Simulation summary

Compound & Symmetry & Case & Theory & Remark & DOS within ~0.2 eV of E_F [states/eV per atom] \\
\hline
Zr4NiGa & I422 & - & HSE06 hybrid DFT & - & 0.829 \\
Ac2Cu2O5 & C2/m & (100) surface, 12.7 Å film & HISS & - & 0.142 \\
CrAl & P4/nmm & (101) facet, slab thickness = 10.6 Å & r2SCAN meta-GGA & - & 0.578 \\
Ga3NAsSb & Imm2 & (100) facet, slab thickness = 7.5 Å & SCAN+rVV10 & - & 0.133 \\
Mg2Pd4AuBi & R-3m & (11-20) surface, 11.3 Å film & HSE06 hybrid DFT & - & 0.330 \\
Y2Rh2Zn & Immm & (010) surface, 8.7 Å film & r2SCAN meta-GGA & - & 0.511 \\
WMo & Amm2 & (010) surface, 6.7 Å film & AM05 & doubtful & 1.022 \\
V3Co7 & C2/m & - & EV93 & - & 0.952 \\